* 8H-ZnS, +2% biaxial strain parallel to (0001): PBEsol+D3(BJ) directional harmonic mean hole mass ⟨1/mh*⟩⁻¹ 0.375 m0 [experiment: unstrained ZnS (phase not stated): hole mass 0.59 m_e]
* tetragonal ZrOS, +2% uniaxial deformation along [110]: r²SCAN directional harmonic mean hole mass ⟨1/mh*⟩⁻¹ 0.508 m0, strain-induced change in total energy 4.146 meV per atom, uniaxial normal stress (compression negative) 4.834 GPa
* NaAsSe2 in R-3m: PBEsol+D3(BJ) (remark: doubtful) directional harmonic mean hole mass ⟨1/mh*⟩⁻¹ 0.771 m0
* PtNa₂H₄ in I4/mmm, no. 139, +1.5% biaxial strain parallel to (100): GGA-PBE (remark: doubtful) directional harmonic mean hole mass ⟨1/mh*⟩⁻¹ 2.242 m0
* ordered Mg₀.₅Cd₀.₅SnO₃ in R3, no. 146, +5.4% [112̄0]/[0001] shear strain: PBE+D3(BJ) (remark: doubtful) directional harmonic mean hole mass ⟨1/mh*⟩⁻¹ 2.282 m0
* GeS, 2D slab: GGA-PBEsol directional harmonic mean hole mass ⟨1/mh*⟩⁻¹ 0.197 m0
* GeSnI4, sheet, -0.75% biaxial strain in its plane: PBE+D3(BJ) (remark: doubtful) directional harmonic mean hole mass ⟨1/mh*⟩⁻¹ 1.244 m0
* PtRbCsCl₆ in F4̄3m, no. 216, at p = 2 GPa: GGA-PBEsol directional harmonic mean hole mass ⟨1/mh*⟩⁻¹ 2.572 m0
* CrI₂ in P2₁, no. 4, -3% uniaxial deformation along [100]: PBE+D3(BJ) (remark: doubtful: the gap is so narrow that the bands may be inverted) directional harmonic mean hole mass ⟨1/mh*⟩⁻¹ 2.003 m0
* GaTlCs₂I₃F₃ in R3m, no. 160: GGA-PBE (remark: doubtful) directional harmonic mean hole mass ⟨1/mh*⟩⁻¹ 0.925 m0
* SnPbSTe in R3m, no. 160: GGA-PBE (remark: doubtful: the gap is so narrow that the bands may be inverted) directional harmonic mean hole mass ⟨1/mh*⟩⁻¹ 0.106 m0
* Hf3ZrO8 in Pmm2, on the lattice of Hf3TiO8: SCAN directional harmonic mean hole mass ⟨1/mh*⟩⁻¹ 1.231 m0
* ordered Al₀.₁₂₅In₀.₁₂₅Ga₀.₇₅As in I4̄2m, no. 121, uniaxial strain ∥ [100]: +1%, transverse dimensions constant: LDA directional harmonic mean hole mass ⟨1/mh*⟩⁻¹ 0.075 m0, strain-induced change in total energy 0.691 meV per atom, uniaxial normal stress (compression negative) 1.088 GPa
* α-Ga₂O₃ in R3̄c, no. 167, under biaxial strain of +3% in the (0001) plane, other dimensions fixed: optB88-vdW directional harmonic mean hole mass ⟨1/mh*⟩⁻¹ 1.558 m0
* HfNiSi in F-43m: WC directional harmonic mean hole mass ⟨1/mh*⟩⁻¹ 0.723 m0
* SnK₂Br₆ in P4/mnc, no. 128: LAK directional harmonic mean hole mass ⟨1/mh*⟩⁻¹ 1.231 m0